Crystal & Functional & Remark & Formation energy (against CH4(g) and H2(g)) [eV] \\
\hline
cyclo[CCCHCHCH]* on Al/Ni-terminated NiAl(110) & r2SCAN+rVV10//rev-vdW-DF2 & the same calculation in rev-vdW-DF2 missed its lab check & 7.11 \\